AlZn2SiPSe4 (space group #21) | r²SCAN | ρ: 4.37 g/cm3 | ΔE vs. competing phases: 21 meV per atom | E_coh per atom: 3.47 eV/atom
Ti10Hg7N6 (space group P-6m2) | r²SCAN | ρ: 9.69 g/cm3 | E_coh per atom: 4.54 eV/atom | density of states at the Fermi level: 0.386 per eV per atom